{"formula": "hexagonal TiSe₂ (titanium diselenide)", "sg": "P6₃/mmc, #194", "case": "ultrathin sheet, 1 layer", "xc": "r²SCAN+D3(BJ)", "N(E) within ~0.2 eV of EF [states/eV per atom]": 0.268}